B2IrOs4ScTa2 (P4/mbm, no. 127)
functional: r²SCAN
formation energy from the elements: -0.48 eV atom⁻¹